Calculated properties

Formula & Symmetry & Case & Theory & Result \\
\hline
CoNi2 & - & (001)-cut slab, approx. thickness 10 Å, Ru instead of the outermost Ni & HSE06 hybrid DFT & average DOS within approximately ±0.2 eV of the Fermi level 0.330 states/eV per atom; degree of spin polarisation around E_F -22.45 %; largest single-site spin moment (m_max) 2.371 μB \\
PtSnTe & Pca21, #29 & (100) slab, film thickness 13.0 Å & r2SCAN+SOC & average DOS within approximately ±0.2 eV of the Fermi level 0.344 states/eV per atom \\